Computed values

InGaS<sub>2</sub> [I4/mcm], Hg replacing Ga (Hg<sub>Ga</sub>), 1 out of 8; HISS; density of states within about 0.4 eV of the Fermi level: 0.164 states/eV per atom
YNi4Ge [Cmmm]; r2SCAN meta-GGA; density of states within about 0.4 eV of the Fermi level: 0.645 states/eV per atom
CaY<sub>6</sub>Se<sub>8</sub> [Fm-3m]; r2SCAN+SOC (remark: doubtful); density of states within about 0.4 eV of the Fermi level: 0.403 states/eV per atom
Ti5Ru7 [P-3m1]; GGA-PBEsol; density of states within about 0.4 eV of the Fermi level: 1.110 states/eV per atom
Mn2FeB2 [P4/mbm]; MGGAC; density of states within about 0.4 eV of the Fermi level: 0.479 states/eV per atom; spin polarisation near the Fermi level: 27.21 %; largest spin moment on one atom: 2.691 μB
Fe<sub>13</sub>Ir<sub>3</sub> [P4/mmm], neutral Fe vacancy defect (Vac<sub>Fe</sub>) (site 2 of 4), supercell size: 32 atoms; r2SCAN+rVV10; density of states within about 0.4 eV of the Fermi level: 0.542 states/eV per atom; spin polarisation near the Fermi level: -35.31 %; net spin moment of the cell: 75.94 μB; largest spin moment on one atom: 3.120 μB
Nb<sub>4</sub>WMo<sub>3</sub> [P4/mmm], Cr replacing Mo (Cr<sub>Mo</sub>) (site 1 of 2), 1 out of 12; GGA-PBEsol; density of states within about 0.4 eV of the Fermi level: 0.708 states/eV per atom
HfZr2TaS8 [C2/m], Se substituting for S (site 3 of 4), 1 in 16; rev-vdW-DF2; density of states within about 0.4 eV of the Fermi level: 0.295 states/eV per atom
BaPtZn [P6<sub>3</sub>/mmc], Cd replacing Zn (Cd<sub>Zn</sub>), 1 out of 12; r2SCAN meta-GGA; density of states within about 0.4 eV of the Fermi level: 0.416 states/eV per atom
Co<sub>3</sub>Pt<sub>5</sub> [Cmmm], neutral Pt vacancy defect (Vac<sub>Pt</sub>) (site 3 of 3), supercell size: 32 atoms; GGA-PBEsol; density of states within about 0.4 eV of the Fermi level: 1.245 states/eV per atom; spin polarisation near the Fermi level: -47.16 %; net spin moment of the cell: 29.19 μB; largest spin moment on one atom: 1.990 μB
La<sub>2</sub>AgCu<sub>3</sub>Al<sub>4</sub> [P-4m2]; DFT-LDA; density of states within about 0.4 eV of the Fermi level: 0.671 states/eV per atom
PdAgSn<sub>4</sub> [P4/mmm], Pb replacing Sn (Pb<sub>Sn</sub>), 1 out of 16; HSE06 hybrid DFT (remark: doubtful); density of states within about 0.4 eV of the Fermi level: 0.413 states/eV per atom
MnAu<sub>5</sub>Zn<sub>2</sub> [Pbam], neutral antisite Mn on the Zn sublattice (Mn<sub>Zn</sub>), supercell size: 32 atoms; GGA-PBEsol; density of states within about 0.4 eV of the Fermi level: 0.425 states/eV per atom; spin polarisation near the Fermi level: -23.82 %; net spin moment of the cell: 19.72 μB; largest spin moment on one atom: 3.982 μB
In2Al [C2/c], Ge substituting for Al, 1 in 8; GGA-PBEsol; density of states within about 0.4 eV of the Fermi level: 0.417 states/eV per atom
Ba<sub>2</sub>PtPdGa<sub>6</sub> [R-3m], Cd replacing Ga (Cd<sub>Ga</sub>), 1 out of 18; r2SCAN meta-GGA; density of states within about 0.4 eV of the Fermi level: 0.288 states/eV per atom
Mg14NbBi [P-6m2], neutral Mg vacancy (next to 10 Mg and 2 Nb), 48-atom cell; GGA-PBEsol; density of states within about 0.4 eV of the Fermi level: 0.506 states/eV per atom